Computed values

crystal; system; method; remark; result
atomic F adsorbed on hydroxylated β-Ga2O3(010), with 5.8 terminal OH and 5.8 bridging OH per nm²; coverage 0.73 per nm²; r²SCAN+rVV10; a bond of the surface opens; "E_def,surf 3.13 eV; adsorbate-surface interaction energy E_int at the adsorbed geometry -5.43 eV; nonlocal dispersion contribution to the adsorption energy -0.10 eV; ΔZPE of adsorption 0.05 eV; highest harmonic vibrational frequency of the adsorbate 542 cm⁻¹"
PH3 on Si(111) whose top Si atoms each carry one Cl; coverage 0.87 per nm², intact; r²SCAN+rVV10; -; "E_def,surf 0.00 eV; E(adsorbate in adsorbed geometry) − E(relaxed free adsorbate) 0.00 eV; adsorbate-surface interaction energy E_int at the adsorbed geometry -0.14 eV; nonlocal dispersion contribution to the adsorption energy -0.09 eV; ΔZPE of adsorption 0.02 eV; highest harmonic vibrational frequency of the adsorbate 2401 cm⁻¹"